compound	space group	case	method	remark	result
Pb$_3$TiO$_5$	No. 1	-	DFT (r2SCAN)	-	bulk modulus 25 GPa
wurtzite-derived orthorhombic zinc tin nitride	No. 33	N-site Ge	the study of a defect (r2SCAN, against HSE06's band edges)	-	defect's formation energy in mid-gap, under the growth that favours it 4.05 eV; defect's formation energy in mid-gap on its cheapest site, under the growth that favours it 4.05 eV
WCr$_{47}$C$_{48}$	No. 189	-	DFT (r2SCAN)	-	volume 8.2 Å³/atom
KIrS$_2$	No. 166	-	DFT (r2SCAN)	-	formation energy -0.88 eV/atom
Y$_8$B$_{32}$N	No. 44	spin-unpolarized	DFT (r2SCAN)	-	density 4.32 g/cm³; cohesive energy 6.34 eV/atom; states at Fermi level 0.16 per eV per atom
Tb$_6$HgSe$_4$	No. 12	neutral vacant Se site	r2SCAN+rVV10	4f moments left out	change of the net moment by a vacancy 0.00 μB
Bi$_7$Al$_{16}$TaSe$_{32}$	No. 79	-	HSEsol	-	theoretical band gap 1.80 eV
MgCd2ZnSe4	I-4	-	the study of doping limits (r2SCAN, against HSE06's band edges)	-	n-type doping limit below the conduction-band bottom -0.56 eV; p-type doping limit above the valence-band top 0.02 eV
Cd2OTe	I-42d	-	DFT (r2SCAN)	-	magnetic moment 0.00 μB/atom
Ti15GeO32	P-4m2	-	r2SCANh	-	density 4.01 g/cm³
Hg$_3$TeSe$_2$	No. 9	-	DFT (r2SCAN)	-	volume 31.4 Å³/atom
Ta$_3$GeN	No. 63	-	DFT (r2SCAN)	-	elongation of the equilibrium shape 1.53; flatness of the equilibrium shape 1.04; share of the equilibrium shape on its main form of face 67 %; mean surface energy of the equilibrium shape 1.597 J/m²; formation energy of a 5 nm particle -0.504 eV per atom; sphericity of the equilibrium shape 0.86
Ca$_8$Mg$_8$GeO$_4$(AsO$_4$)$_7$F$_8$	No. 5	-	r2SCANh	-	theoretical band gap 1.90 eV
Mg$_7$Zn$_{16}$PbAs$_{16}$	No. 12	-	B3LYP	-	density 5.29 g/cm³; energy above competing phases 53 meV/atom
Tm$_2$Pt	No. 62	-	DFT (r2SCAN)	-	energy of the cheapest swap of two unlike atoms 3.19 eV
beta-lithium aluminate	-	-	hybrid DFT (HSE06)	-	theoretical band gap 6.89 eV
Y$_2$Ga$_7$	No. 164	-	DFT (r2SCAN)	-	volume 18.9 Å³/atom
(041)-oriented GdMg$_2$Ir surface	No. 63	-	DFT (r2SCAN)	-	surface energy 1.06 J/m2
ordered HgSe$_{0.75}$S$_{0.25}$	No. 154	-	r2SCAN+rVV10	-	volume 25.6 Å³/atom
ordered Mg$_{0.5}$Zn$_{0.5}$SnS$_3$O$_{12}$	No. 146	-	r2SCANh	-	volume 13.2 Å³/atom
MgAl$_2$Se$_4$	No. 166	vacant Al site	the study of a defect in DD-RSH-CAM (with r2SCAN+rVV10's lattice and size correction)	-	defect's donor level by DD-RSH-CAM, below the conduction-band bottom 1.84 eV; defect's acceptor level by DD-RSH-CAM, above the valence-band top 1.13 eV; defect's deepest level by DD-RSH-CAM, from the nearer band edge 1.13 eV
(100)-oriented mullite-type Bi$_2$Fe$_4$O$_9$ surface	-	on: cation, u: Fe 0	r2SCAN+U with 0 eV on Fe	with the H2O split	adsorption energy of H2O on a metal or metalloid ion -1.06 eV; adsorption energy of H2O on a metal or metalloid ion less that of NH3 -0.34 eV
Nb$_5$Pt$_3$	No. 65	-	DFT (r2SCAN)	-	volume 16.8 Å³/atom
(110)-oriented inverse Heusler Fe$_2$CoSi surface	-	-	RPBE	on (110), next to Co, Fe and Si	energy of N2's fragments side by side in RPBE -0.29 eV
CsCl-type TiRu	-	-	r2SCAN, Reuss's bound at 300 K	-	Reuss bulk modulus at 300 K by r2SCAN 223.7 GPa
MnPt$_2$Se$_6$	No. 12	-	r2SCAN+rVV10	-	formation energy -0.50 eV/atom
huntite-type HoFe₃(BO₃)₄	R32	-	r2SCAN+U	-	formation energy -2.50 eV/atom
Cs$_8$Cd$_8$MnIn$_7$F$_{48}$	No. 2	-	DFT (r2SCAN)	the magnetic order is undecided	magnetic moment 0.06 μB/atom
Co24Pt5	I-43m	-	DFT (r2SCAN)	-	volume 11.6 Å³/atom
C49 titanium disilicide	-	dilute-limit Cr incorporation	DFT (r2SCAN)	-	heat of solution of Cr 0.47 eV; heat of solution of Cr at saturation 1.27 eV; change of volume by one atom of Cr -2.5 Å³
barium disilicate	No. 62	-	r2SCAN+rVV10	-	shear modulus 37 GPa; Young's modulus 93 GPa
(11$\bar{2}$3)-oriented Zr$_2$Nb$_3$Re surface	No. 166	-	DFT (r2SCAN)	-	surface energy 2.35 J/m2